DFT results

MgCoP (space group Pnma) by r²SCAN -> ΔEf -0.57 eV/atom
Ti5Sn3F30 (space group P1) by r2SCAN+U+rVV10 -> ΔEf -3.21 eV/atom
CsAlOTe (space group Cmcm) by r2SCAN+rVV10 -> ΔEf -1.88 eV/atom
K2Na2Hg3MoS8 (space group P2) by r2SCAN+rVV10 -> ΔEf -0.77 eV/atom
Ti2BC (space group C2/m) by r²SCAN -> ΔEf -0.97 eV/atom
Ag2AlTe3 (space group Cc) by r²SCAN -> ΔEf -0.27 eV/atom
OsTe16S7O56 (space group Pm) by r2SCAN+rVV10 -> ΔEf -1.23 eV/atom
Ir7Zn4As6 (space group Im-3m) by r²SCAN -> ΔEf -0.16 eV/atom
Mg6SbAsN2 (space group P4/mmm) by r2SCAN+rVV10 -> ΔEf -0.85 eV/atom
NiSnO3 (space group R32) by HSE -> ΔEf -1.55 eV/atom
MgZnSbN3 (space group Cmc2_1) by r2SCAN+rVV10 -> ΔEf -0.28 eV/atom
Ti8Ir4PtAu3Zn2 (space group Amm2) by r²SCAN -> ΔEf -0.64 eV/atom
WMoO6 (space group P2_1/c) by r2SCAN+U -> ΔEf -2.05 eV/atom
In3Hf6N4 (space group P-6m2) by r²SCAN -> ΔEf -1.26 eV/atom
La4PdGa12 (space group Im-3m) by r²SCAN -> ΔEf -0.63 eV/atom
TbMnSi (space group P4/nmm) by r²SCAN -> ΔEf -0.67 eV/atom
Ba3SrHf4O12 (space group Im-3m) by r²SCAN -> ΔEf -3.67 eV/atom
Pd3Pt3Sn2 (space group P63/mmc) by r²SCAN -> ΔEf -0.43 eV/atom
Ca2SnTe3 (space group I4/mmm) by r²SCAN -> ΔEf -1.36 eV/atom
W3TeS5 (space group Cm) by r2SCAN+rVV10 -> ΔEf -0.76 eV/atom
GdZr7O15F (space group P1) by r²SCAN -> ΔEf -3.76 eV/atom
MgZn2O3 (space group Cmc21) by HSE -> ΔEf -1.94 eV/atom
CaMg15Ge16AsN31 (space group P1) by r²SCAN -> ΔEf -0.68 eV/atom
Ru2Nb3O10 (space group Pna2_1) by r²SCAN -> ΔEf -2.31 eV/atom
NaGe3P3 (space group P4/m) by r2SCAN+rVV10 -> ΔEf -0.13 eV/atom
Sc2TeSe2 (space group R-3m) by r²SCAN -> ΔEf -1.72 eV/atom
Pb2TiO2F4 (space group Aea2) by r²SCAN -> ΔEf -2.77 eV/atom
SrCa6Ir (space group C2/c) by r²SCAN -> ΔEf -0.16 eV/atom
LiBiZn7Sn3O16 (space group P2) by r²SCAN -> ΔEf -1.65 eV/atom
KNaCaLu4O8 (space group P2_1/m) by r²SCAN -> ΔEf -3.29 eV/atom
Rh4GeAs3 (space group Pm) by r²SCAN -> ΔEf -0.57 eV/atom
Ni3Ti-type ZrPt3 by r²SCAN -> ΔEf -1.12 eV/atom; vs measured: formation enthalpy = -552 kJ/mol (298 K)